Task: estimate the LDA result for the (110) TaTiSi₄ surface (space group F222, no. 22) (film thickness 8.2 Å).
Answer: WF 4.46 eV